Calculated properties

Compound; Space group; Case; Theory; Remark; Result
adsorbed SiH3 on bare Cu(111); -; 1.14 intact molecules per nm²; r2SCAN+rVV10; -; "slab deformation energy 0.06 eV; adsorbate deformation energy 0.17 eV; adsorbate-surface interaction energy E_int at the adsorbed geometry -2.66 eV; E_ads,nl (nonlocal dispersion part of the adsorption energy) -0.23 eV; adsorption ΔZPE 0.06 eV; highest harmonic vibrational frequency of the adsorbate 2167 1/cm"
monoclinic InGaZnO4 (IGZO); P2/m; vanadium replacing gallium, ordered cations, spin moment of 0 μB in the +2 charge state and 1 μB in the +1 charge state; HSE06 + one-dimensional multiphonon theory; "other routes probably dominate; such values missed their lab check badly, and real capture can be far faster"; "electron-capture cross section of the +2 charge state at 300 K, direct multiphonon process 2.1e-18 cm²; electron-capture cross section of the +2 charge state at 150 K, direct multiphonon process 4.1e-18 cm²; electron-capture cross section of the +2 charge state at 450 K, direct multiphonon process 1.4e-18 cm²; direct multiphonon electron capture coefficient at 300 K for the defect in charge state +2 5e-11 cm³/s; Eσ for electron capture near 300 K, initial charge state q = +2 -0.03 eV"
alpha-alumina; R-3c; gallium–carbon defect pair (Ga(Al)–C(Al)), charge +1, C1 symmetry, atom: the defect's C, with 3 O as neighbours; r2SCAN meta-GGA; -; "on-site force constant along the stiffest axis (all other atoms fixed) 67.8 eV/Å²; on-site IFC (intermediate axis, other atoms fixed) 66.5 eV/Å²; self-force constant along the softest principal axis with the rest of the lattice frozen 22.8 eV/Å²"
gaseous SbO2Cl; -; name: chlorodioxoantimony; ωB97M-V//ωB97X-D3(BJ); -; "proportion of O 2p character in the vertically ionised molecular orbital 91 %; proportion of Cl 3p character in the vertically ionised molecular orbital 5 %; r.m.s. radius of the orbital that loses an electron on vertical ionisation 1.3 Å"
Al (aluminum); -; substitutional tungsten atom; GGA-PBEsol; this method missed its lab check; "relaxation volume -5.1 Å^3; rate of change of formation energy with (111) in-plane biaxial tensile strain 29 meV/%; ∂E_form/∂ε for [100] uniaxial loading with free lateral relaxation, tensile strain positive 8 meV/%"
amorphous 1:3:2 indium-gallium-zinc oxide; -; "In atom (bonded to 6 O; to 5 O without the defect; 2.92 Å from the defect) at interstitial H (charge +1; as a hydroxyl; nearest metals Ga at 2.3 Å, Zn at 2.7 Å, In at 2.7 Å, Ga at 2.9 Å and In at 2.9 Å)"; r2SCAN meta-GGA; "not checked against measurements; a learned potential made the glass; without the cell's charged background, about 0.2 eV higher per unit of positive charge; with the core hole its sign may differ"; "In 1s BE shift (initial state only) vs. mean In BE of the defect-free film 0.41 eV; initial-state chemical shift of the In 1s XPS binding energy from the same atom's defect-free value 0.11 eV"
bare Co(0001) slab; -; full inhibitor layer of butanethiol (bound by BuSH → C4H9S* + ½ H2), in-plane cell area 1.47 nm², areal density of 6.1 molecules/nm²; optB88-vdW//r2SCAN+rVV10; r2SCAN+rVV10 missed its lab check on layers' densities and losses; "mean ΔE_rxn per molecule -1.91 eV; energy change on re-adsorption of the most loosely bound inhibitor molecule -2.15 eV"
non-crystalline HfO2; -; one He atom, at the migration bottleneck of one glass model, inside a ring with 4 Hf and 4 O members, centred 1.38 Å from the nearest atom before gas insertion, tightest contact 1.94 Å from guest He to host O; PBE0-D3(BJ) on r2SCAN+rVV10 geometries; "not checked against measurements; a learned potential made the glass; bonds of the glass change"; "ETS − E_gas for permeation (TS: highest point of the easiest path through the glass, gas: free-gas reference state) 2.18 eV; diffusion activation energy ED (maximum along the most favourable pathway through the glass, measured from the most stable site) 1.79 eV"
amorphous 3:2:1 indium-gallium-zinc oxide; -; "Ga atom (bonded to 4 O; 3.86 Å from the defect) at interstitial H (charge -1; as a hydroxyl; nearest metals Zn at 2.6 Å, Ga at 2.6 Å, In at 2.8 Å, Ga at 2.9 Å and Zn at 3.3 Å)"; r2SCAN meta-GGA; "such values missed their lab check; a learned potential made the glass; metals trap two of the electrons, and in HSE06 such forms are almost never as stable as charge +1; includes a lasting rearrangement of the glass"; "quadrupole interaction constant C_Q of the ⁷¹Ga nucleus 14.1 MHz; asymmetry ηQ of the quadrupole coupling tensor 0.62"
one Ni atom on free-standing graphene with a divacancy whose 4 rim atoms each carry one H; -; -; rev-vdW-DF2 on r2SCAN+rVV10 geometries; the same calculation in r2SCAN+rVV10 missed its lab check; "binding energy at the most stable site, relative to the free atom (positive = bound) 2.33 eV; transition-state energy for penetration relative to the free atom -1.58 eV; most favourable site energy, adatom on the perfect sheet taken as zero -0.82 eV; energy of the penetration transition state referenced to the adatom on the pristine sheet -0.07 eV"
B2 nickel monoaluminide; -; beryllium replacing nickel; r2SCAN meta-GGA; not checked against measurements; isotropic elastic dipole (positive for lattice expansion) -0.2 eV
reaction Rh(CH2CHCH2)(CO)2(g) + 3/2 N2H4(g) → Rh(s) + 3 HCN(g) + 2 CO(g) + 4 H2(g); -; -; ωB97M(2) with measured sublimation enthalpies; the same calculation in ωB97M-V missed its lab check; heat of reaction at 298 K (ΔH) 2.72 eV
CoCp(CO)2 adsorbed on Co/Si-terminated CoSi2(110); -; -; rev-vdW-DF2; this method missed its lab check; "binding energy to the surface (negative if bound) -1.81 eV; ΔE_form (ref. Co(s), CH4(g), H2O(g), H2(g)) 7.94 eV"
the reaction MoCl3* → MoCl2* + Cl* on Si-terminated hexagonal MoSi2(10-11); -; -; optB88-vdW//rev-vdW-DF2; "the same calculation in rev-vdW-DF2 missed its lab check; the surface itself rearranges; no saddle, as the path falls straight to the products"; barrier along the proposed path, relative to the adsorbed reactant 0.30 eV
Me-amd adsorbed on Al-terminated RuAl(100); -; Me-amd: N,N'-dimethylacetamidinate; RPBE//rev-vdW-DF2; the same calculation in rev-vdW-DF2 missed its lab check; formation energy E_f with respect to gaseous CH4, NH3 and H2 3.80 eV
the product complex of the gas-phase ligand exchange TiF4 + Al(CH3)2Cl → TiClF3 + Al(CH3)2F; -; singlet; ωB97X-D3(BJ); -; "r(Ti–F) of the scissile bond 1.99 Å; Mayer bond order (MBO) of the Ti–F bond cleaved during the reaction 0.44; r(Al–Cl) of the scissile bond 4.10 Å; Mayer bond order (MBO) of the Al–Cl bond cleaved during the reaction 0.00; titanium–chlorine distance for the bond that the reaction forms 2.16 Å; Mayer bond order of the new Ti–Cl bond made by the reaction 1.19"
bare W(110) slab; -; "reaction HfCl4 → HfCl3* + Cl* at a full inhibitor layer of butylphosphonic acid (bound by BuPO3H2 → PC4H10O3* + ½ H2; 5.4 per nm²), less one molecule per cell,, 1.48 nm² surface unit cell, gas-phase pressure of 10 Pa"; transition-state theory on rev-vdW-DF2//r2SCAN+rVV10; "not checked against measurements; from a constrained structure, not a true saddle; the inhibitors move aside, over an unknown barrier; the reference layer relaxed to a lower form; the top may be a constrained point on the way into the layer; with estimated vibrations"; "kB T² d ln k/dT for the reaction from the adsorbed state at 250 °C 1.08 eV; log10 of the forward rate constant from the adsorbed state (s⁻¹) at 250 °C 1.6; decadic logarithm of the reverse reaction rate constant, k in s⁻¹, at 250 °C 4.6; log10 of the forward rate per site in s⁻¹ at 250 °C, ignoring the reverse reaction -7.7"
gaseous Ni(C2H4)(CO); -; name: carbonyl(ethylene)nickel; ωB97M-V//ωB97X-D3(BJ); -; "proportion of Ni 3d character in the vertically ionised molecular orbital 90 %; proportion of Ni 4s character in the vertically ionised molecular orbital 7 %; r.m.s. radius of the orbital that loses an electron on vertical ionisation 0.9 Å"
the aqueous equilibrium [Cu(H2O)6]²⁺ + C4H4O6²⁻ ⇌ [Cu(C4H4O6)(H2O)3] + 3 H2O; -; ligand, in any protonation state: L-tartrate; PBE0-D3(BJ)/SMD//B3LYP-D4 with no outer waters; "the same calculation in ωB97M-V/SMD missed its lab check; the method's mean absolute error on like measurements is 8.8 log units"; log K for binding at 25 °C 13.8
CuCo2S4; Fd-3m; r2SCAN structure; HSE06 hybrid DFT; -; "ballistic conductance per unit area across the (001) plane 0.364 ×10¹⁵ S/m²; ballistic conductance per unit area across the (110) plane 0.363 ×10¹⁵ S/m²; ballistic conductance per unit area across the (111) plane 0.360 ×10¹⁵ S/m²"
interstitial O in amorphous In-Ga-Zn oxide (In:Ga:Zn = 2:3:1); -; -; HSE06 (relaxed in HSE06); "a learned potential made the glass; not checked against measurements, and a related check on crystals missed"; standard deviation over sites of the effective correlation energy U 0.34 eV
AlN(10-10), with one NH2 on each top Al and one H on each top N; -; "reaction N-AlMe(OiPr)* + N → N-Al(OiPr)(CH2)* + NH (hydrogen abstraction by a radical; following N-H* + AlMe2(OiPr) → N-AlMe(OiPr)* + CH4; the grafted Al is bonded to one N and one NH2 of the surface), 0.93 nm² cell"; r2SCAN+rVV10; -; "ΔZPE‡ relative to the adsorbed pre-reaction complex -0.17 eV; ZPE contribution to the barrier height measured from the separated reactants -0.15 eV; ZPE correction to the reaction energy from separated reactants to separated products -0.15 eV"
gaseous Zn(EtCp)2; -; name: bis(ethylcyclopentadienyl)zinc; ωB97M-V//ωB97X-D3(BJ); -; "proportion of C 2p character in the vertically ionised molecular orbital 96 %; r.m.s. radius of the orbital that loses an electron on vertical ionisation 2.0 Å"
Mg-doped polar orthorhombic ZrO2 (Pca2₁) with Mg on 6.25% of cation sites and charge-compensating vacancies on 3.12% of O sites; -; (001) film, +2% biaxial strain, Zr30Mg2O62 SQS cell, single domain, axis 1 = long axis, axis 3 ∥ P (fluorite reference); GGA-PBEsol; not checked against measurements; "elastic constant C44 61 GPa; elastic constant C55 50 GPa; elastic constant C66 72 GPa"